First-principles data

crystal	symmetry	system	functional	remark	result
Rb₂InBiI₆	R3̄	biaxially strained by -2.4% in the (112̄0) plane	r²SCAN	-	ΔE vs. the undeformed cell 2.750 meV atom⁻¹; avg. in-plane stress (+ = tension) -0.395 GPa
ScBr₂Cl	P1	-	r²SCAN	doubtful: it includes the strain energy of another functional's geometry	formation energy from the elements -2.22 eV atom⁻¹